First-principles data

Compound  Symmetry  System  Functional  Remark  Result
the gas-phase reaction InBr3 + H2S → InBr2(SH) + HBr  -  -  PBE0-D3(BJ)  not checked against measurements; the saddle lies below the separated products; the barrier from the reactants' complex may be much higher  Δ‡H (one step, 298 K, from separated reactants) 4.5 kJ mol⁻¹; S(TS) − ΣS(separated reactants) at 298 K and 1 bar, one step -143 J/(mol K)
a-InGaZnO (In:Ga:Zn = 10:1:1)  -  In atom (bonded to 6 O; to 5 O without the defect; 3.98 Å from the defect) at interstitial H (charge -1; as H on metal; nearest metals In at 1.7 Å, In at 2.2 Å, Zn at 2.3 Å, Zn at 3.4 Å and In at 3.5 Å)  HSE06 on r²SCAN geometries  such values missed their lab check, which had only other elements; a learned potential made the glass; usually not the lowest form at this charge; includes a lasting rearrangement of the glass  C_Q (e²qQ/h) of ¹¹⁵In -330 MHz
α-cristobalite SiO2(101) terminated by 4.9 non-geminal single silanol groups per nm²  -  reaction O-MoCl4* + H2O → O-MoCl3(OH)* + HCl (co-reactant's ligand exchange; following O-H* + MoCl5 → O-MoCl4* + HCl; the grafted Mo is bonded to one O of the surface), 1.63 nm² cell  HSE06-D3(BJ)//r²SCAN+rVV10 with a CCSD(T) cluster correction  r2SCAN+rVV10 missed its lab check on barriers; a lower path may exist  surface reaction barrier from the adsorbed reactant, E_act 1.12 eV; ETS relative to separated reactants 0.10 eV; reverse barrier height with respect to the products in their adsorbed state 0.38 eV; Ea,overall incl. desorption (largest energy increase from any state to a later one) 1.16 eV
SiI4 on Si-terminated tetragonal MoSi2(112) with 7.3 preadsorbed Si atoms/nm²  -  1.24 nm² cell  rev-vdW-DF2  the search may have missed a lower arrangement of the layer  largest I-Si bond length inside the adsorbate 2.49 Å
interstitial O near the interface of amorphous HfO2 on amorphous In3GaZn2O8  -  5.9 Å into the amorphous HfO2 from interface 1, bonded to 2 Hf + 1 O at charge +2, bonded to 3 Hf at charge -2  TASK  one site in one model; a metastable level in HSE06; the glass itself may hold the carrier; the same calculation in HSE06 missed its lab check  (0/-1) charge transition level above the a-In3GaZn2O8 VBM 0.72 eV
layered hexagonal (flat-constrained) GaN anion-doped with O on 6.25% of anion sites and charge-compensated by vacancies on 2.08% of cation sites  -  stress-free, Ga47N45O3 cell  HSE06 on r²SCAN+rVV10 geometries  not checked against measurements  ΔEv relative to wurtzite (anion alignment) -0.07 eV; conduction-band offset relative to the wurtzite phase, aligned at the anions 0.00 eV
pristine Pd(111)  -  surface Pd atom (bonded to 9 Pd, and to Mo of the adsorbate; level with the adsorbate-free surface's top heavy atom) beside the adsorbed product of the step MoO2Cl2 → MoO2Cl* + Cl*, coverage 0.95 per nm²  r²SCAN ΔSCF on r²SCAN+rVV10 geometries  its lab check passed, but had no case like this; the product may have lower forms  Pd 3d5/2 core-level binding energy (CLBE, Fermi-level reference, aligned to one measured peak) 335.92 eV; Pd 3d5/2 relative binding energy (substrate line set to zero) 0.83 eV; initial-state part of BE(Pd 3d5/2) − BE(substrate Pd 3d5/2) 0.42 eV; final-state contribution to the Pd 3d5/2 core-level shift relative to the substrate peak 0.41 eV
one W atom on a substrate-free 1T-PtS2 single layer with an isolated S vacancy in the upper atomic plane of S  -  -  rev-vdW-DF2 on r²SCAN+rVV10 geometries  the same calculation in r2SCAN+rVV10 missed its lab check; a lower state that displaces an atom of the sheet isn't counted  E_bind at the most favourable binding site, free-atom reference, positive when bound 6.23 eV
bare (001)-oriented monoclinic HfO2 surface  -  ordered monolayer of the phosphonic acid C11H25O4P (R-PO(OH)2 → RPO3H* + H*, R = 11-hydroxyundecyl, H* on a surface anion), 2.53 molecules per nm², 2 per cell  rev-vdW-DF2  this kind of calculation missed its lab check; such tilts were far too large; protons moved, so the layer isn't quite the equation's product; includes a rearrangement of the surface  average chain tilt angle with respect to the surface normal 66 deg
*NCCN → *CCN + *N over Ru(10-15)  -  -  rev-vdW-DF2  this method missed its lab check  transition-state energy relative to the adsorbed reactant 0.94 eV
amorphous In-Ga oxide (In:Ga = 1:5)  -  H that isn't a hydroxyl's at interstitial H (charge 0; with a neutral H atom or a hole on O)  LAK on r²SCAN geometries  not checked against measurements; a learned potential made the glass; such forms are almost never the stable ones; most sites aren't minima in HSE06  ¹H hyperfine Fermi contact term (5-site average) 1235 MHz; minimum isotropic ¹H HFCC across 5 sites 1116 MHz; highest isotropic hyperfine constant a_iso of ¹H across 5 sites 1327 MHz; 1σ spread in A_iso(¹H) across 5 sites 82 MHz
mono-F-terminated Si(100)-(2×1) (one F bonded to each dimer atom)  -  etch step F2(g) → F (on a further Si) + F (on a further Si and a further Si), with the surface's Si-Si parted (the first reaction of F2 near the Si-Si back bond of (*Si)SiF3; once the site has reacted with 2 F2), 1.18 nm² cell  r²SCAN+rVV10  not checked against measurements  ΔE_ads before reaction (negative if bound) -0.15 eV; reaction energy from the separated reactants to the product -5.87 eV
alpha-GaN  -  point defect Fe_i, in its lowest form at each charge  DD-r²SCAN  not checked against measurements  V_rel (q = +2, EF = VBM) 12.4 Å^3; Ω_rel for q = +2 with EF at the conduction-band minimum 24.5 Å^3; dE_f/dε_∥ ((001) biaxial strain, tension positive, charge state +2, EF = E_VBM) -329 meV/%; minimum ∂E_form/∂ε over orientations, uniaxial tension along [100] with lateral relaxation, charge state +2, Fermi level at Ev -123 meV/%; max ∂E_form/∂ε for [100] uniaxial stress, tension positive, maximum taken over orientations, charge state q = +2, εF = VBM -105 meV/%
gaseous La(iPrCp)  -  name: (isopropylcyclopentadienyl)lanthanum  ωB97M-V without VV10//ωB97X-D3(BJ)  a ground state's spin is unsure; spin-contaminated  permanent electric dipole moment 0.53 D
InGaZnO4 in the amorphous phase  -  In atom (bonded to 5 O; 3.89 Å from the defect) at an O vacancy holding one H (charge +1; as H on metal; the missing O was bonded to 1 Ga and 3 Zn; nearest metals Zn at 1.8 Å, Zn at 1.9 Å, Zn at 2.6 Å, Ga at 3.0 Å and In at 3.4 Å)  LAK on r²SCAN geometries  such values missed their lab check, which had only other elements; a learned potential made the glass  C_Q (e²qQ/h) of ¹¹⁵In 258 MHz
monoclinic Ga2O3  -  Si_Ga–O_i, charge 0, spin 1/2, on the Ga site with 4 O at a mean 1.84 Å, about C1 symmetry, nucleus: Ga with 6 O at 1.93 to 2.12 Å, 2.6 Å from the atom with the most spin  hybrid DFT (HSE06)  this charge is never the stable one  ⁶⁹Ga quadrupolar coupling constant CQ -15.7 MHz; η_EFG 0.39; Voronoi spin population of the atom -0.004 electrons; s contribution to the site's PAW-sphere spin magnetisation -0.001 electrons; PAW-sphere p spin population of the atom -0.003 electrons
surface obtained by adding 28.3 H atoms per nm² to bare W(110)  -  recoil ejection of H from the surface, kick along the outward normal to the H atom, which has 1 H-W bond to the surface and is outermost, 0.85 nm² cell at 0 K, one trajectory after a recoil of 2.563 eV  r²SCAN molecular dynamics  -  height of the H atom above its initial position at 2.6 fs 0.53 Å; height of the H atom above its initial position at 6.39 fs 1.05 Å; height of the H atom above its initial position at 12.83 fs 1.56 Å; height of the H atom above its initial position at 22.17 fs 2.09 Å; height of the H atom above its initial position at 31.54 fs 2.53 Å
Si dangling bond (backed by two N and one O) with added F near the interface of Si2N2O on Si(001)  -  3.4 Å into the amorphous Si2N2O from interface 2  HISS  one site in one model; the site was built around H, so may be tight; a lower structure may be missing; not checked against measurements  passivation reaction energy referenced to molecular F2 (EF at Si mid-gap, negative = exothermic) -4.11 eV; ΔE_rxn for passivation (HF in, 1/2 H2 out, EF at Si midgap, neg. = exothermic) -1.07 eV
gas-phase reaction Ga(thd)3 → Ga(thd)2 + thd  -  thd: 2,2,6,6-tetramethyl-3,5-heptanedionato  a collision-limit estimate on ωB97M-V//PBE0-D3(BJ)  not checked against measurements  log10(k∞,max/s⁻¹) at 200 °C -26.7; log10(k∞,max/s⁻¹) at 300 °C -18.1; log10(k∞,max/s⁻¹) at 400 °C -12.0
Si2V  P6222, #180  -  DFT (r2SCAN)  not checked against measurements  bulk ballistic G/A along [10-10] (T = 300 K) 0.402 ×10¹⁵ S/m²
aqueous conversion of [ZrCl(H2O)7]³⁺ (dodecahedral, singlet) to [ZrCl(H2O)7]³⁺ (square antiprismatic, singlet)  -  -  ωB97M-V/SMD//B3LYP-D4 with 12 explicit outer waters and a learned potential's vibrations  not checked against measurements; unsure by about 10 kJ/mol  standard Gibbs free energy change at 25 °C 27.0 kJ mol⁻¹
acid attack by aqueous H3O⁺ on the silicon nitride model cluster Si(NH2)(OH)2-NH2 with hydrolysis of its Si–N bond  -  3 further explicit waters, etchant at 1 mol/L, associative path  ωB97M-V/SMD//B3LYP-D4  this method missed its lab check  relative free energy of the product complex (PC) at 25 °C, with the sum of the isolated reactants set to zero -93.6 kJ mol⁻¹
Ta(NMe2)5 adsorbed on bare bixbyite Y2O3(111)  -  coverage 0.52 per nm², intact  r²SCAN+rVV10  -  minimum C-Y distance between adsorbate C and surface Y 2.95 Å; minimum N-Y distance between adsorbate N and surface Y 2.47 Å; minimum Ta-O distance between adsorbate Ta and surface O 2.01 Å; maximum change in Ta–N bond length upon adsorption 0.348 Å; maximum change in C–H bond length upon adsorption -0.015 Å; maximum change in C–N bond length upon adsorption 0.014 Å
*CH2OH → *CHOH + *H over Mo(111)  -  -  optB88-vdW//rev-vdW-DF2  not checked against measurements  surface reaction energy ΔE, each adsorbate in its own cell 0.00 eV
Se-doped wurtzite Zn0.67Mg0.33O (2.08% anion substitution)  -  stress-free, one quasi-random Zn32Mg16O47Se cell, single domain  DFT-LDA  not checked against measurements  elastic stiffness C11 209 GPa; elastic stiffness C12 125 GPa; elastic stiffness C13 111 GPa; elastic stiffness C33 200 GPa; elastic stiffness C44 42 GPa
Ti-doped polar orthorhombic ZrO2 (Pca2₁) with Ti on 6.25% of cation sites  -  (111) film at 0% biaxial strain, one quasi-random Zr30Ti2O64 cell, single domain, axis 1 the long one and 3 along the polarization as counted from fluorite  DFT (PBEsol)  not checked against measurements  elastic stiffness C44 78 GPa; elastic stiffness C55 75 GPa; elastic stiffness C66 116 GPa
Zr-doped polar orthorhombic HfO2 (Pca2₁) with Zr on 25% of cation sites  -  stress-free, one quasi-random Hf24Zr8O64 cell, single domain, axis 1 the long one and 3 along the polarization as counted from fluorite  DFT-LDA  not checked against measurements  elastic stiffness C11 426 GPa; elastic stiffness C22 413 GPa; elastic stiffness C33 396 GPa; elastic stiffness C23 139 GPa; elastic stiffness C13 134 GPa; elastic stiffness C12 172 GPa
CF2 on clean RuAl(110)  -  coverage 1.00 per nm², intact  r²SCAN+rVV10  at best metastable, as a reacted form is lower in r2SCAN+rVV10  minimum C-Ru distance between adsorbate C and surface Ru 2.03 Å; maximum change in C–F bond length upon adsorption 0.085 Å
Σ21 (541)[-111] symmetric tilt grain boundary in bcc Ta  -  -  DFT (r2SCAN)  not checked against measurements; may depend on the cell's size  work of separation 4.33 J m-2
gaseous YCl3(PH3)  -  name: trichloro(phosphine)yttrium  ωB97M-V without VV10//ωB97X-D3(BJ)  not checked against measurements  electronic contribution to the mean static polarizability 16.0 Å^3
the aqueous equilibrium [Cu(H2O)4]⁺ + I⁻ ⇌ [CuI(H2O)3] + H2O  -  -  r²SCAN-D4/SMD//B3LYP-D4 with 12 explicit outer waters  the same calculation in ωB97M-V/SMD missed its lab check; the method's mean absolute error on like measurements is 1.9 log units  log stability constant (log₁₀ K) at 25 °C 5.9
single gas-phase pair of neutral Be and Rb atoms  -  lowest electronic state found, relative to the separate atoms  scalar-relativistic Hartree-Fock  not checked against measurements  pair interaction energy at an interatomic distance of 1.4 Å 11.47 eV; pair interaction energy at an interatomic distance of 1.5 Å 8.589 eV; pair interaction energy at an interatomic distance of 1.6 Å 6.646 eV; pair interaction energy at an interatomic distance of 1.8 Å 4.363 eV; pair interaction energy at an interatomic distance of 2 Å 3.143 eV; pair interaction energy at an interatomic distance of 2.2 Å 2.302 eV